DFT results

## aqueous [Pb(NO3)(OH)(H2O)2], roughly square pyramidal, singlet, ligand bound by 2 O; ligand, in any protonation state: nitrate
ωB97M-V/SMD//B3LYP-D4 with no outer waters results
HOMO energy: -9.900 eV
ε_LUMO (orbital may be diffuse): 0.679 eV
Gibbs energy of solvation in a continuum solvent: -202.2 kJ mol⁻¹
μ: 18.55 D

## Si at the (10-13)[1-210] symmetric tilt grain boundary in hcp Ru, dopant on Ru site, 4.5 dopant atoms/nm²
r2SCAN + Landauer transport results
remark: this method missed its lab check on pure metals' clean boundaries; may not be converged
solute contribution to the specific grain boundary resistance: 0.34 fΩ m²
specific resistance: 0.658 fΩ m²
mean electron reflectivity: 53.7 %
conductance per area from the Landauer formula: 0.8152 ×10¹⁵ S/m²

## clean TiN(100), C atom (bonded to 3 H and N; one of 8 alike) of intact adsorbed Zr(NMe2)4, at a coverage of 0.86/nm²
r2SCAN ΔSCF on r2SCAN+rVV10 geometries results
remark: its lab check passed, but had no case like this; the hole is probably overscreened in this small cell
C 1s core-electron binding energy (CEBE) from EF on a scale anchored to one measured line: 286.66 eV

## the aqueous conversion of [Cu(C3H4N2)(H2O)2]⁺ (distorted T-shaped, singlet, ligand bound by 1 ring N, protonated at ring N) to [Cu(C3H4N2)(H2O)3]⁺ (tetrahedral, singlet, ligand bound by 1 ring N, protonated at ring N), balanced by liquid water; ligand, in any protonation state: imidazole
r2SCAN-D4/SMD//B3LYP-D4 with no outer waters results
remark: not checked against measurements
Gibbs energy change under standard-state conditions at 25 °C: 6.4 kJ mol⁻¹

## alpha-quartz SiO2 (space group P3221), F on O's site next to Sn on Si's site, charge +1
DFT-r2SCAN results
net atomic charge from Bader analysis for one O atom 2.0 Å from the center of the defect: -1.37 e
mean QTAIM charge q(O) of 2 atoms 2.1 Å from the centre of the defect: -1.39 e
net atomic charge from Bader analysis for one Si atom 2.9 Å from the center of the defect: 3.24 e
mean QTAIM charge q(Si) of 2 atoms 3.3 Å from the centre of the defect: 3.23 e
net atomic charge from Bader analysis for one Si atom 3.4 Å from the center of the defect: 3.22 e
net atomic charge from Bader analysis for one O atom 3.4 Å from the center of the defect: -1.61 e

## diamond-cubic Ge (space group Fd-3m), interstitial H next to interstitial H, at the measured lattice, charge 0, Cs symmetry, atom: the other of the defect's two H, with 1 H as neighbours
DFT-r2SCAN results
remark: the cell may be too small
maximum eigenvalue of the atom's 3×3 on-site Hessian block (all other atoms frozen): 31.2 eV/Å²
intermediate principal value of the onsite force-constant tensor Φii (all other atoms clamped): 1.19 eV/Å²
smallest eigenvalue of the on-site force-constant matrix with all other atoms held fixed: 0.73 eV/Å²
EZP(H) − EZP(D) in the harmonic approximation: 56 meV

## the reaction SiFI2* → SiI2* + F* on Si-terminated MnP-type RhSi(011) (axes b < a < c)
rev-vdW-DF2 results
remark: this method missed its lab check; a lower path, on which other bonds change too, may exist
forward activation barrier from the adsorbed reactant: 0.55 eV

## pristine p(2×2)-reconstructed Si(100) with buckled dimers, C atom (bonded to 2 H, N and C; one of 2 alike) of intact adsorbed HNEt2, at a coverage of 0.85/nm²
r2SCAN ΔSCF on r2SCAN+rVV10 geometries results
C 1s BE (vs. E_vac of the adsorbate-free surface, one-point calibration to experiment): 291.50 eV

## CNH2 adsorbed on RhAl(110) exposing both Al and Rh atoms
rev-vdW-DF2 results
remark: this method missed its lab check
reaction energy to form it from the gases CH4, NH3 and H2: 1.45 eV

## Si2 W1, ledge along [1-10] on the (110)-oriented surface, C11b structure, unreconstructed, one layer high, from the vicinal (2 2 -1) surface with terraces 15.6 Å wide, second lowest-energy edge termination in PBEsol at midway chemical potentials, whose least coordinated atom is Si with 5 neighbours, stoichiometric
RPBE on rescaled PBEsol geometries results
remark: such dipoles came out smaller than the few measured ones
electric dipole moment of one repeat length of step (positive for work function change ΔΦ < 0): -0.237 D

## W in place of Nb at the 180° domain wall on (11-20) in R3c LiNbO3, the Y wall, charge +1, defect at (0, 0, 0) of the non-polar parent's rhombohedral cell, one defect per 82 Å² of wall
LDA on r2SCAN+rVV10 geometries results
remark: not checked against measurements
barrier to domain-wall motion in the defect-free reference, same wall area: 0.141 eV

## c-Ge (Fd-3m) at a substitutional As doping level of 3.4×10²⁰ cm⁻³ (atomic fraction 0.781%), periodic dopants in charge state q = 0, undoped lattice parameters from r2SCAN, w/o SOC, CB edge taken as Ec(L)
HSE06 on r2SCAN geometries results
remark: not checked against measurements
rms electron–impurity matrix element times supercell volume at momentum transfer 0.96 Å⁻¹, 0.02 eV from the band edge: 160 eV Å³